According to optB86b-vdW, GaAl4As5 (I-4m2) has an average volume per atom of 23 Å3/atom.
According to HSE06, In2Al2SbAs3 (P-4m2) has a formation energy per atom of -0.4 eV per atom.
According to TPSS, Ge3C (P-3m1) has an average volume per atom of 18 Å3/atom.
At the evGW0@r2SCAN level, Zn2CdHgS3Se (Pm) shows a calculated band gap of 1.6 eV.